Calculated properties

(10-14) surface of NiCl2 with one extra NiCl2 unit, reaction Ni(C2H5)* + Cl* + C2H6(g) → Ni(C2H5)2* + HCl(g) at the added Ni atom (originally bonded to 4 Cl), A = 1.44 nm² per surface cell by rev-vdW-DF2//r²SCAN+rVV10 (remark: not checked against measurements) -> energy of reaction for ligand uptake 1.47 eV
GaF3(01-12) at its fivefold site, reaction Ga(C2H5)2* + F* + C2H6(g) → Ga(C2H5)3* + HF(g) at a top Ga atom (originally bonded to 5 F), 2.01 nm² cell by HSE06-D3(BJ)//r²SCAN+rVV10 (remark: not checked against measurements; a state may be metastable) -> energy of reaction for ligand uptake 1.63 eV